First-principles data

At the PET-OMat-S (machine-learned potential) level, CoPd5 (P-62m) (+2.25% biaxial strain in the (10-10) plane, other dimensions held) shows an energy difference ΔE with respect to the unstrained lattice of 15.85 meV per atom and an average of the two in-plane principal stresses (tension taken as positive) of 7.210 GPa. According to GFN1-xTB (tight binding), B4N2PAs (R3m) (+0.8% uniaxial strain along [11-20]) has an energy difference ΔE with respect to the unstrained lattice of 0.644 meV per atom and a uniaxial normal stress (compression negative) of 2.686 GPa. According to LDA, indium(II) sulfide (R-3m) (under biaxial strain of -1% in the (0001) plane) has an energy difference ΔE with respect to the unstrained lattice of 1.483 meV per atom and an average of the two in-plane principal stresses (tension taken as positive) of -0.965 GPa. According to PET-MAD-S 1.6+D3(BJ) (machine-learned potential), AlInN2 (R-3m) (under biaxial strain of -0.8% in the (11-20) plane) has an energy difference ΔE with respect to the unstrained lattice of 2.123 meV per atom and an average of the two in-plane principal stresses (tension taken as positive) of -4.183 GPa. At the EAM (force field) level, AlNi2Pd (P4/mmm) (-0.5% uniaxial strain parallel to [001]) shows an energy difference ΔE with respect to the unstrained lattice of 0.045 meV per atom and a uniaxial normal stress (compression negative) of -0.211 GPa. At the r2SCAN level, tetragonal strontium hafnium oxide (under biaxial strain of +2% in the (001) plane) shows an energy difference ΔE with respect to the unstrained lattice of 10.49 meV per atom and an average of the two in-plane principal stresses (tension taken as positive) of 5.971 GPa. At the rigid-ion Morse (force field) level, ilmenite-type MgGeO3 (R-3) (-2% uniaxial strain along [0001]) shows an energy difference ΔE with respect to the unstrained lattice of 3.456 meV per atom and a uniaxial normal stress (compression negative) of -5.604 GPa. According to PET-OMAD-S (machine-learned potential), Ag2C3CuN3S3 (Cm) (under biaxial strain of +2.4% in the (001) plane) has an energy difference ΔE with respect to the unstrained lattice of 3.547 meV per atom and an average of the two in-plane principal stresses (tension taken as positive) of 1.145 GPa. According to PET-OMAD-S (machine-learned potential), AlPdTi (P63/mmc) (+2% biaxial (0001) strain at constant perpendicular cell length) has an energy difference ΔE with respect to the unstrained lattice of 13.01 meV per atom and an average of the two in-plane principal stresses (tension taken as positive) of 6.638 GPa. At the r2SCAN level, Al2As2InN (I-4m2) (+3% biaxial (001) strain at constant perpendicular cell length) shows an energy difference ΔE with respect to the unstrained lattice of 22.41 meV per atom and an average of the two in-plane principal stresses (tension taken as positive) of 5.946 GPa. According to MACE-MPA-0 (machine-learned potential), ZrFeRhGa (F-43m) (+0.75% biaxial strain in the (001) plane) has an energy difference ΔE with respect to the unstrained lattice of 1.008 meV per atom and an average of the two in-plane principal stresses (tension taken as positive) of 1.435 GPa. According to PET-OMat-S (machine-learned potential), rock-salt lead monotelluride (Fm-3m) (ε = +2.25% along [110], all other strain components zero) has an energy difference ΔE with respect to the unstrained lattice of 3.330 meV per atom and a uniaxial normal stress (compression negative) of 1.303 GPa. At the SevenNet-l3i5 (machine-learned potential) level, AgAlCo2 (P3m1) (+1% uniaxial strain parallel to [1-100]) shows an energy difference ΔE with respect to the unstrained lattice of 0.412 meV per atom and a uniaxial normal stress (compression negative) of 0.976 GPa. At the r²SCAN+D3(BJ) level, B2S3 (Cmc21) (+1% uniaxial strain along [100], other dimensions held) shows an energy difference ΔE with respect to the unstrained lattice of 0.817 meV per atom and a uniaxial normal stress (compression negative) of 1.829 GPa. According to r2SCAN, In3AlP4 (I-42m) (-1.6% biaxial strain in the (100) plane) has an energy difference ΔE with respect to the unstrained lattice of 4.154 meV per atom and an average of the two in-plane principal stresses (tension taken as positive) of -1.741 GPa. At the PBEsol+D4 level, cubic aluminium arsenide (under biaxial strain of +2% in the (111) plane) shows an energy difference ΔE with respect to the unstrained lattice of 8.792 meV per atom and an average of the two in-plane principal stresses (tension taken as positive) of 3.055 GPa. At the GFN1-xTB (tight binding) level, Ge3Si6Sn (I-4m2) (-1% uniaxial strain parallel to [110]) shows an energy difference ΔE with respect to the unstrained lattice of 0.547 meV per atom and a uniaxial normal stress (compression negative) of -0.737 GPa. At the PET-OMat-S (machine-learned potential) level, Ca2NiRh3 (R-3m) (-1% uniaxial strain parallel to [1-100]) shows an energy difference ΔE with respect to the unstrained lattice of 0.845 meV per atom and a uniaxial normal stress (compression negative) of -1.563 GPa. According to r²SCAN+SOC, Bi2In2S5O (P1) (-1.5% biaxial strain in the (010) plane) has an energy difference ΔE with respect to the unstrained lattice of 3.057 meV per atom and an average of the two in-plane principal stresses (tension taken as positive) of -1.399 GPa. At the r²SCAN+D3(BJ)-ATM level, LiNbO3-type ZnSnO3 (R3c) (+3% biaxial strain in the (11-20) plane) shows an energy difference ΔE with respect to the unstrained lattice of 18.37 meV per atom and an average of the two in-plane principal stresses (tension taken as positive) of 8.423 GPa. According to MACE-MPA-0 (machine-learned potential), Al4NSb3 (I-42m) (+1.5% uniaxial strain parallel to [110]) has an energy difference ΔE with respect to the unstrained lattice of 1.174 meV per atom and a uniaxial normal stress (compression negative) of 1.076 GPa. According to MACE-MPA-0 (machine-learned potential), As3B2Ga4Sb3 (P3m1) (+1.5% biaxial (0001) strain at constant perpendicular cell length) has an energy difference ΔE with respect to the unstrained lattice of 3.832 meV per atom and an average of the two in-plane principal stresses (tension taken as positive) of 1.735 GPa. According to PBEsol, half-Heusler PdSbSc (under biaxial strain of +1% in the (001) plane) has an energy difference ΔE with respect to the unstrained lattice of 1.979 meV per atom and an average of the two in-plane principal stresses (tension taken as positive) of 1.579 GPa. At the PBEsol level, MgAl2O4 spinel (Fd-3m) (-2.4% biaxial strain in the (111) plane, other dimensions held) shows an energy difference ΔE with respect to the unstrained lattice of 17.93 meV per atom and an average of the two in-plane principal stresses (tension taken as positive) of -12.76 GPa.